DFT results

Within LAK on r2SCAN geometries, an O atom (bonded to 3 In and 1 Zn; 3.09 Å from the defect) at interstitial H (charge +1; as a hydroxyl; nearest metals Ga at 2.3 Å, Zn at 2.5 Å, In at 2.7 Å, Ga at 2.7 Å and Zn at 2.8 Å) in amorphous phase of In-Ga-Zn-O with 2:1:1 cation stoichiometry (remark: such values missed their lab check; a learned potential made the glass) is found to have an electric quadrupole coupling constant C_Q of the O-17 nucleus of 2.74 MHz. A Cl atom (bonded to Mo, and to Ga of the surface; accepting an H bond from O) of intact adsorbed MoO2Cl2 on amorphous InGaZnO4 with 6.9 OH per nm² (coverage 0.86 per nm²) was studied in HSE06 ΔSCF on r2SCAN+rVV10 geometries (remark: not checked against measurements; one small patch, and a learned potential made the glass; the surface is metastable, as it has a lower form; partly dissociated, with a bond stretched by over 18%; at best metastable, as a reacted form is lower; a bond of the surface opens), where its ΔE_B(Cl 2p3/2) relative to Mo-bonded Cl in MoO2Cl2 gas equals -2.90 eV. C on Al's site next to F on O's site in alpha-Al2O3 [R-3c] (charge 0, C1 symmetry, local vibrational mode: the highest of 2) was studied in RPBE at r2SCAN's lattice (remark: its lab check passed, but had no case like this), where its ω_harm equals 949 cm⁻¹. Within r2SCAN+rVV10, the reaction O-HfCl2(OH)* + H2O → O-HfCl(OH)2* + HCl (co-reactant's ligand exchange; following O-H* + HfCl4 → O-HfCl3* + HCl and then O-HfCl3* + H2O → O-HfCl2(OH)* + HCl; the grafted Hf is bonded to one O and one OH of the surface) on α-cristobalite SiO2(101) with 4.9 single Si-OH groups per nm² (in-plane supercell area 1.63 nm²) is found to have a R(H-Cl) in the transition-state geometry, new bond of 1.41 Å, a R(Hf-O) in the transition-state geometry, new bond of 2.00 Å, a R(O-H) in the transition-state geometry, bond broken of 1.41 Å, a R(Hf-Cl) in the transition-state geometry, bond broken of 3.01 Å and a lower limit of the transition-state imaginary frequency of 222 cm⁻¹. The reaction Ru(tmm)(CO)3 → Ru(tmm)(CO)2* + CO (Ru(tmm)(CO)3 = tricarbonyl(trimethylenemethane)ruthenium) at a full inhibitor layer of trimethoxy(propyl)silane (bound by Si(nPr)(OMe)3 + H* → SiC5H13O2* + CH4O; 2.3 per nm²), less one molecule per cell, on hydroxylated ZrO2(-111) in the monoclinic phase, with 4.5 bridging OH/nm² (A = 1.33 nm², P = 10 Pa) was studied in transition-state theory on HSE06-D3(BJ)//r2SCAN+rVV10 (remark: not checked against measurements; with estimated vibrations), where its log10 of net reaction events per site per second at 150 °C, disregarding competing reactions equals -10.2, its log10 of net reaction events per site per second at 250 °C, disregarding competing reactions equals -7.7 and its log10 of net reaction events per site per second at 350 °C, disregarding competing reactions equals -6.5. the reaction TiCl4* + SiH3* → TiCl3* + SiH3Cl* on Si-terminated TiSi(210) (axes b < c < a) was studied in RPBE//rev-vdW-DF2, where its energy barrier measured from the isolated adsorbed reactants equals 0.81 eV. The reaction Hf-O + H2O → Hf-OH + H-O of one molecule with one Hf-O bond in a-Hf2Si2O5N2 (at one 2.36 Å bond picked as typical, with the attacked Hf bonded to 6 O and 1 N, and the leaving O to 3 Hf at angles of 91° and 124° to the bond, at the transition state) was studied in r2SCAN+rVV10 (remark: a learned potential made the glass; other bonds change too), where its Bader charge on the attacked Hf atom equals 2.58 e, its Bader effective charge of the departing O atom equals -1.25 e, its partial charge (Bader) on the molecule's O equals -1.31 e and its AIM charge on the hydrogen atom being transferred equals 0.61 e. Within PBE0-D3(BJ), gaseous [GaBr]2 is found to have a r(Ga-Br) between the central atom and the ligand of 2.663 Å, an IAO atomic charge at the Ga centre of 0.28 e, a QTAIM charge on the central Ga of 0.65 e and a through-space distance between the two central atoms of 3.783 Å. Within ωB97M-V//r2SCAN+rVV10, the reaction O-H* + Hf(OtBu)4 → O-Hf(OtBu)3* + tBuOH (Hf(OtBu)4 = tetrakis(tert-butoxo)hafnium) at a full inhibitor layer of trimethoxy(propyl)silane (bound by Si(nPr)(OMe)3 + H* → SiC5H13O2* + CH4O; 2.5 per nm²) on amorphous HfO2 with 6.7 OH per nm² (1.19 nm² cell) (remark: not checked against measurements; from a constrained structure, not a true saddle; one patch of a glass that a learned potential made) is found to have a transition-state energy relative to the separated reactants of 3.17 eV and a TS energy on the inhibited surface relative to that on the uninhibited surface, each at its best site of 5.29 eV. Within rev-vdW-DF2, MoOBr2_ads → MoOBr_ads + Br_ads on silicon-terminated Mo3Si(110) (remark: this method missed its lab check) is found to have an energy barrier for the surface reaction from the adsorbed initial state of 0.21 eV. Within HSE06, interstitial W in wurtzite GaN [P63mc] (remark: a lower state may be missing; a further charge may be stable; this method missed its lab check) is found to have a highest stable defect charge state of 5 e and a minimum stable charge q_min of 0.00 e. one Cs atom on a substrate-free 1H-NbS2 single layer with an isolated S vacancy in the upper atomic plane of S (adsorption minimum, atom coming from beneath the sheet) was studied in rev-vdW-DF2 (remark: the same calculation in r2SCAN+rVV10 missed its lab check), where its height above the mid-plane of the sheet equals -4.11 Å. the intrinsic stacking fault on (111) in a random zinc-blende InP0.5As0.5 alloy (without segregation) was studied in PBEsol on r2SCAN geometries (remark: the same calculation in r2SCAN missed its lab check), where its fault energy per unit area equals 23.6 mJ/m². NiAs-type nickel bismuthide (grain-boundary-free, perfectly rough surfaces (p = 0), orientationally averaged) was studied in PBEsol + a Boltzmann size-effect model (remark: not checked against measurements; its bulk resistivity comes from a calculation that missed its lab check), where its electrical resistivity as a 5 nm thin film at 295 K equals 18.4 micro-ohm cm, its electrical resistivity as a 10 nm thin film at 295 K equals 14.1 micro-ohm cm, its electrical resistivity as a 20 nm thin film at 295 K equals 11.8 micro-ohm cm and its electrical resistivity as a 50 nm thin film at 295 K equals 10.4 micro-ohm cm. Within ωB97M-V//ωB97X-D3(BJ), the reactant complex of the gas-phase ligand exchange MoO2Cl2 + Al(N(CH3)2)3 → MoO2(N(CH3)2)Cl + Al(N(CH3)2)2Cl (2S+1 = 1) (remark: not checked against measurements) is found to have a relative enthalpy at 298 K (vs. separated reactants) of -128.8 kJ mol⁻¹. orthorhombic Rh2Si [Pnma, #62] was studied in r2SCAN with spin–orbit coupling + Boltzmann transport (remark: the same calculation in r2SCAN missed its lab check; the mean free path is too short for Boltzmann transport to be reliable), where its a-axis phonon-limited resistivity at 295 K equals 66.5 micro-ohm cm, its phonon-limited electrical resistivity along b at 295 K equals 70.6 micro-ohm cm, its c-axis phonon-limited resistivity at 295 K equals 50.8 micro-ohm cm and its ρ_ph,avg at 295 K (average over directions) equals 61.4 micro-ohm cm. orthorhombic NbIrSi [Pnma, #62] (r2SCAN cell and atomic positions, with c > a > b) was studied in PBEsol, where its ρ₀λ product along a (constant mean free path approximation) equals 48.7 ×10⁻¹⁶ Ω m², its resistivity–mean free path product for transport along b, constant-λ approximation equals 34.9 ×10⁻¹⁶ Ω m², its c-axis ρ₀λ figure of merit in the constant-mean-free-path approximation equals 55.3 ×10⁻¹⁶ Ω m² and its ρ_0λ from the directionally averaged conductivity in the constant-mean-free-path approximation equals 44.6 ×10⁻¹⁶ Ω m². Within B2GP-PLYP-D3(BJ)//ωB97X-D3(BJ), the electron-impact fragmentation of ZrH4 gas into the cation ZrH3⁺ and the atomic anion H⁻ (remark: not checked against measurements) is found to have a thermochemical reaction threshold ΔE(0 K) of 9.93 eV. the loss of one H atom from adsorbed C2H5 to the Ir(211) surface, leaving CH3CH* and H* was studied in rev-vdW-DF2, where its r(C···H) of the scissile bond in the transition structure equals 1.54 Å, its absolute value of the transition-state imaginary frequency, frozen slab equals 730 cm⁻¹, its transition-state net Bader charge of the adsorbate equals -0.11 e and its ZPE correction to the forward barrier equals -0.09 eV. A Fe_{Si} center in 4H-carborundum [P6_3mc, #186] (4H polytype, charge 0, spin 2, on the hexagonal site of Si, about Cs symmetry, nucleus: Si with 4 C at 1.87 to 1.89 Å, 3.1 Å from the atom with the most spin, mean of 4 alike) was studied in DD-PBE0 on HSE06 geometries, where its Voronoi atomic spin population ρ equals 0.022 electrons. Within HISS, oxygen vacancy near the SiO2/Si(111) interface (1.0 Å from interface 2 in a-SiO2, coordinated by 2 Si) (remark: one site in one model; not converged with the cell's size; the same calculation in HSE06 missed its lab check) is found to have an effective Hubbard correlation energy U of the defect at charge +1 of -1.94 eV. the loss of one H atom from adsorbed CH3O to the W(110) surface, leaving HCHO* and H* was studied in r2SCAN+rVV10//rev-vdW-DF2 (remark: not checked against measurements), where its energy change of the surface reaction, each species adsorbed on its own equals -0.58 eV. Within CCSD(T)//ωB97X-D3(BJ), the gas-phase dissociative ionization e⁻ + RuBr2 → RuBr + Br⁺ + 2 e⁻ (remark: not checked against measurements; includes a large, rough spin-orbit shift) is found to have a thermochemical reaction threshold ΔE(0 K) of 15.08 eV. The band of the bend of SiH bonded to three Si (2 modes per cell) at the reacting site after the step SiH4(g) → SiH3* + H* (at two bonded surface atoms (bare Si and bare Si)) on otherwise H-covered Si(110) (1.3 nm² cell) was studied in r2SCAN+rVV10 (remark: not checked against measurements; this method's intensities are noisy on Si and Ge, and weak ones by twofold or more; the product may have lower forms), where its absolute IR intensity A per cell (E-field perpendicular to the surface) equals 1.3 km/mol. the reaction Ru(EtCp)(dmpd)* → Ru(CH3C(CH)CHC(CH2)CH3)(EtCp)* + H* on Ru(10-15) (dmpd: 2,4-dimethylpentadienyl) was studied in harmonic transition-state theory on rev-vdW-DF2 (remark: this method missed its lab check on barriers), where its log10(k_f/s⁻¹) at 200 °C equals 10.6, its log10(k_f/s⁻¹) at 300 °C equals 11.0, its log10(k_f/s⁻¹) at 400 °C equals 11.4, its base-10 logarithm of the per-site reverse rate constant in s⁻¹ at 300 °C and unit coverages equals -3.5 and its log10 of the reactive sticking coefficient at 300 °C equals 0.0. the oxidation of the Si–Ge bond in the SiGe cluster model SiH2(OH)-Ge(SiH3)3 by H2O2 in aqueous solution (extra explicit H2O: 3, etchant: 1 mol/L, reaction type: multistep oxidation) was studied in r2SCAN-D4/SMD//B3LYP-D4 (remark: this method missed its lab check), where its reactant-complex free energy at 25 °C, referenced to the free reactants equals 17.3 kJ mol⁻¹, its ΔG for forming the first intermediate, an adduct, from the separate reactants at 25 °C equals 59.2 kJ mol⁻¹, its ΔG of the second intermediate vs. separated reactants (adduct, 25 °C) equals 35.4 kJ mol⁻¹, its Gibbs energy of the third transition state relative to the separated reactants (Ge-O forms, Si-Ge breaks, O-O breaks and 2 H transfers, 25 °C) equals 44.7 kJ/mol and its Gibbs free energy change from the separated reactants to the product complex at 25 °C equals -409.8 kJ mol⁻¹. Within r²SCAN, a Zn atom (bonded to 4 O; 2.07 Å from the defect) at an O vacancy (charge +2; the missing O was bonded to 4 Zn; nearest metals Zn at 1.9 Å, Zn at 2.0 Å, Zn at 2.1 Å, Zn at 2.5 Å and Zn at 2.9 Å) in amorphous ternary oxide containing indium and zinc in a mole ratio of 1 to 5 (remark: not checked against measurements; a learned potential made the glass; without the cell's charged background, about 0.2 eV higher per unit of positive charge; with the core hole its sign may differ) is found to have an initial-state Zn 1s core-level shift (CLS) from the mean Zn binding energy in the defect-free film of 0.33 eV and a defect-induced initial-state shift in the Zn 1s binding energy of the same atom of 0.00 eV. Within r²SCAN, a stack of Al-doped HfO2/SiO2 on Si(001) (interface 1, the upper (001) face of Si against SiO2) (remark: one small model of the interface; the same calculation in HSE06 missed its lab check) is found to have a valence band offset, E_VBM(Si) − E_VBM(a-SiO2) of 3.07 eV and an E_CBM(a-SiO2) − E_CBM(Si) of 2.53 eV. Within HSE06+D3(BJ), an O dangling bond (backed by two Al) near the interface of amorphous Al2O3 on monolayer WSe2 (1.5 Å into the amorphous Al2O3 from interface 1) (remark: one site in one model; shallow levels aren't counted; a metastable neutral radical may be missing) is found to have a charge state stable throughout the bandgap of single-layer WSe2 of -1 e. Within ωB97M-V//ωB97X-D3(BJ), gaseous TeEtCl (name: chloro(ethyl)tellurium) is found to have a Te-centred 5p character of the orbital holding the additional electron in the structurally relaxed anion of 69 %, a Cl-centred 3p character of the orbital holding the additional electron in the structurally relaxed anion of 25 % and an rms radius of the anion orbital holding the extra electron after geometry relaxation of 2.1 Å. an extra Rh atom in hydrogenated amorphous silicon carbide (SiC:H) with 42% H (charge 0, mean over cells' lowest sites) was studied in r²SCAN (remark: not checked against measurements; the glass is a bond-switching model; charge or spin leaves the guest in some cells), where its dissolution energy relative to bulk Rh equals 0.66 eV and its E_sol vs. isolated Rh atom equals -4.75 eV. Within harmonic transition-state theory on rev-vdW-DF2, the reaction AlF2* → AlF* + F* on Mo(110) (remark: this method missed its lab check on barriers) is found to have a log10(k_f/s⁻¹) at 200 °C of 7.6, a log10(k_f/s⁻¹) at 300 °C of 8.5, a log10(k_f/s⁻¹) at 400 °C of 9.1 and a base-10 logarithm of the per-site reverse rate constant in s⁻¹ at 300 °C and unit coverages of 9.9.